{"compound": "wurtzite AlN", "space_group": "P63mc", "system": "Al on N's site, net spin 2 μB at charge +2 and 3 μB at charge +1", "method": "hybrid DFT (HSE06)", "remark": "such energies were too low in their lab check", "vertical emission energy if radiative (electron capture at charge +2) [eV]": 1.50, "vertical photoionization energy (electron release from charge +1) [eV]": 3.91, "vertical emission energy if radiative (hole capture at charge +1) [eV]": 1.69, "vertical photoionization energy (hole release from charge +2) [eV]": 4.10}
{"compound": "monoclinic hafnium(IV) oxide", "space_group": "P21/c, monoclinic", "system": "N_O–v_O pair, first O site 4-coordinate by Hf, mean 2.20 Å, second O site 3-coordinate by Hf, mean 2.08 Å, spin-only moments 0 μB (charge +1) and 1 μB (charge 0)", "method": "HISS", "remark": "such values missed their lab check", "vertical emission energy if radiative (electron capture at charge +1) [eV]": 0.66, "vertical photoionization energy (electron release from charge 0) [eV]": 3.18}